SevenNet-l3i5 (machine-learned potential) predicts that Mn2Fe5Pd3 [P2/m] has a ΔHf of -0.01 eV/atom.
DFT-HSE06 predicts that La3HgO [Pm-3m] (remark: doubtful: it includes the strain energy of another functional's geometry) has a ΔHf of -1.47 eV/atom.
DFT-r2SCAN predicts that Fe3Co4 [R3] has a ΔHf of 0.00 eV/atom.
DFT-r2SCAN gives Nb10Pb7 [P-31m] a ΔHf of 0.22 eV/atom.
DFT-r2SCAN gives Sr3Mg3In2Ga [P-62m] a ΔHf of -0.38 eV/atom.
DFT-PBEsol gives InAlPSb [P-4m2] a ΔHf of -0.17 eV/atom.
DFT (LDA) predicts that Cu3Ga3SiSe8 [P-4] (remark: doubtful: it includes the strain energy of another functional's geometry) has a ΔHf of -0.43 eV/atom.
SevenNet-l3i5 (machine-learned potential) gives Fe4Ni2GaPb [P-4m2] a ΔHf of 0.06 eV/atom.
optPBE-vdW gives Si4CSn2Ge [P1] (remark: doubtful: it includes the strain energy of another functional's geometry) a ΔHf of 0.35 eV/atom.
rVV10 gives Nb2WVS8 [Pmm2] a ΔHf of -1.05 eV/atom.
HSE06+D3(BJ) gives ZrW2S8 [P-3m1] (remark: doubtful: it includes the strain energy of another functional's geometry) a ΔHf of -0.54 eV/atom.
DFT-r2SCAN gives La4Y4SnGe3N2 [Amm2] a ΔHf of -1.24 eV/atom.
TM predicts that MnBO3 [R-3c] has a ΔHf of -2.08 eV/atom.
DFT-HSE06 predicts that Mo5Ni [C2/m] (remark: doubtful: it includes the strain energy of another functional's geometry) has a ΔHf of 0.35 eV/atom.
DFT-r2SCAN predicts that BaV2SnO6 [P4/mmm] has a ΔHf of -2.49 eV/atom.
DFT-r2SCAN predicts that MgSc2Rh [P4/mmm] has a ΔHf of -0.57 eV/atom.